HSE06 ΔSCF on r²SCAN+rVV10 geometries predicts that a C atom (bonded to 2 H and 2 C; C-C 1.53 Å; one of 2 alike) of intact adsorbed HexSH on dehydrated amorphous SiO₂ surface exposing strained silicon atoms and bearing 1.4 free OH groups per square nanometer (coverage 0.69 per nm²) (remark: its lab check passed, but had no case like this; one small patch, and a learned potential made the glass; the surface is metastable, as it has a lower form) has a C 1s core-level binding energy (CLBE, from the surface's pre-adsorption vacuum level, aligned to one measured peak) of 290.81 eV.
ωB97M-V//ωB97X-D3(BJ) predicts that the dissociation of IrS₃⁻ into IrS₂⁻ and S in the gas phase (remark: not checked against measurements) has a dissociation energy at 0 K of 3.80 eV.
rev-vdW-DF2 gives cyclo-CCH(O)CHCHCHCH adsorbed on Rh(211) (remark: this method missed its lab check) a formation energy relative to H₂O(g), CH₄(g) and H₂(g) of 5.62 eV.
PBE0-D3(BJ) gives gaseous Ru(CO)4 (10 Pa in 100 Pa of N2) (remark: not checked against measurements) a log10 of the equilibrium share of formula units existing as monomer at 100 °C of -7.5, a log10 of the equilibrium share of formula units existing as monomer at 200 °C of -3.9, a log10 of the equilibrium share of formula units existing as monomer at 300 °C of -1.5 and a log10 of the equilibrium share of formula units existing as monomer at 400 °C of 0.0.
LAK on r²SCAN geometries gives an In atom (bonded to 5 O; 2.57 Å from the defect) at an O vacancy (charge +2; the missing O was bonded to 2 In and 1 Ga; nearest metals In at 2.5 Å, In at 2.6 Å, Ga at 2.6 Å, Ga at 3.2 Å and Zn at 3.2 Å) in a-InGaZnO₄ (cooling rate 3 K/ps) (remark: such values missed their lab check, which had only other elements; a learned potential made the glass; the sign means little, as η is near 1) a quadrupole coupling constant C_Q of ¹¹⁵In of 259 MHz.
ωB97M-V//ωB97X-D3(BJ) predicts that gas-phase ligand exchange between SiH₃N(CH₃)₂ and Al(CH₃)₂Cl to form SiH₂ClN(CH₃)₂ and AlH(CH₃)₂ has an Eckart tunnelling factor κ at 100 °C for the highest TS of 1, an Eckart tunnelling factor κ at 200 °C for the highest TS of 1, an Eckart tunnelling factor κ at 300 °C for the highest TS of 1 and an Eckart tunnelling factor κ at 400 °C for the highest TS of 1.
ωB97M-V/SMD//B3LYP-D4 gives the first transition state in the aqueous cleavage of the Ti-O bond of Ti(OH)3-OSi(OH)3 (a cluster model of a silicate of Ti) by HF2⁻ (3 further explicit waters, etchant at 1 mol/L, a path on which the metal first binds the new group; at this point: Ti-F forms) a Ti-O Wiberg bond order (bond to the leaving group) of 0.86, an IAO charge on the central Ti atom of 1.51 e, an IAO atomic charge on the departing O atom of -0.92 e and a forming-bond Ti–F Wiberg index of 0.07.
ωB97M-V//ωB97X-D3(BJ) predicts that the gas-phase dissociative ionization e⁻ + Ph → C6H4⁺ (SMILES c1ccccc#1) + H + 2 e⁻ (parent molecule: phenyl radical) (remark: not checked against measurements) has a 0 K thermochemical threshold energy of 12.99 eV.
rev-vdW-DF2 predicts that adsorbed Ti[N(CH₃)₂]4 on the aluminum-terminated (110) surface of Al₃Ti (remark: this method missed its lab check) has an adsorbate binding energy (negative = attractive) of -1.54 eV and a formation energy relative to Ti(s), CH₄(g), NH₃(g) and H₂(g) of 4.26 eV.
transition-state theory on rev-vdW-DF2//r²SCAN+rVV10 predicts that the reaction Ru(EtCp)2 → C14H17Ru* + H* (by C-H scission; Ru(EtCp)2 = bis(ethylcyclopentadienyl)ruthenium) at a full inhibitor layer of (dimethylamino)trimethylsilane (bound by SiMe3(NMe2) → SiC5H14N* + ½ H2; 2.0 per nm²) on bare (110) face of molybdenum (1.54 nm² cell, gas at 10 Pa) (remark: not checked against measurements; assumes that the H is carried off; the inhibitors move aside, over an unknown barrier; with estimated vibrations) has a log10(r_net / s⁻¹) per site at 150 °C, competing reactions neglected of -8.0, a log10(r_net / s⁻¹) per site at 250 °C, competing reactions neglected of -6.8 and a log10(r_net / s⁻¹) per site at 350 °C, competing reactions neglected of -5.9.
DFT-r2SCAN predicts that Cl-doped amorphous In-Zn-O (one Cl_O, In:Zn = 1:2) (at an O site originally bonded to Zn at 1.88 Å, In at 2.03 Å, In at 2.05 Å) (remark: a learned potential made the glass; not checked against measurements; one site in one model; includes a lasting rearrangement of the glass) has an O-vacancy filling reaction energy vs. ½Cl₂ (q_empty = 0, q_filled = +1, E_F at CBM, favorable below zero) of -1.85 eV and an O-vacancy filling reaction energy vs. ½Cl₂ (q_empty = +2, q_filled = +1, E_F at CBM, favorable below zero) of -2.50 eV.
DFT-HSE06 predicts that chromium adatom on a free-standing trigonal-prismatic (2H) MoS₂ monolayer (remark: a hybrid suits the metal reservoir poorly; not checked against measurements) has a formation energy of the neutral defect relative to bulk bcc Cr of 2.01 eV.
r²SCAN + Landauer transport gives Ru at the Σ9 (221)[11̄0] symmetric tilt grain boundary in fcc Cu (substituting for Cu, 5.21 solute atoms per nm²) (remark: this method missed its lab check on pure metals' clean boundaries; the solute hardly binds there; the solute's site lies off the boundary plane; may not be converged) an increase in resistance-area product over the clean boundary of 0.365 fΩ m², a resistance-area product of 0.615 fΩ m², an electron reflection coefficient R (mean) of 41.3 % and a specific Landauer conductance (per unit area) of 0.6707 ×10¹⁵ S/m².
ωB97M-V/C-PCM//B3LYP-D4 gives the aqueous cleavage of the Si-C bond of SiF3-CH3 (a cluster model of a low-k organosilicate) by F⁻ (1 further explicit water, etchant at 1 mol/L, associative path) (remark: this method missed its lab check; with so few waters the separated reactants lie too high, so the etchant seems too reactive) a free energy of the pre-reaction complex with respect to the isolated reactants at 25 °C of 31.4 kJ mol⁻¹, a ΔG for forming the first intermediate, an adduct, from the separate reactants at 25 °C of -48.1 kJ mol⁻¹, a Gibbs energy ΔG of the 2nd intermediate (addition complex) relative to the infinitely separated reactants at 25 °C of -14.9 kJ mol⁻¹, a Gibbs energy of the third transition state relative to the separated reactants (Si-C breaks and H transfer, 25 °C) of 81.2 kJ/mol and a Gibbs free energy of the product complex relative to the separated reactants at 25 °C of -150.4 kJ mol⁻¹.
DFT-r2SCAN predicts that a Zn atom (bonded to 4 O; 3.78 Å from the defect) at an O vacancy holding one H (charge -1; as H on metal; the missing O was bonded to 2 Ga and 2 Zn; nearest metals Ga at 1.3 Å, Zn at 1.8 Å, Zn at 2.1 Å, Zn at 3.2 Å and Zn at 3.4 Å) in amorphous Ga-Zn oxide (Ga:Zn = 1:1) (remark: such values missed their lab check; a learned potential made the glass; metals trap two of the electrons, and in HSE06 such forms are almost never as stable as charge +1) has a C_Q (e²qQ/h) of ⁶⁷Zn of 17.0 MHz and an asymmetry parameter of the nuclear quadrupole interaction of 0.70.
transition-state theory on ωB97M(2)//PBE0-D3(BJ) predicts that the gas-phase reaction W(NtBu)2H(NMe2) → W(NtBu)2 + HNMe2 (remark: not checked against measurements; the saddle lies below the separated products) has a log10(k∞/s⁻¹) at 200 °C of -18.1, a log10(k∞/s⁻¹) at 300 °C of -11.7 and a log10(k∞/s⁻¹) at 400 °C of -7.2.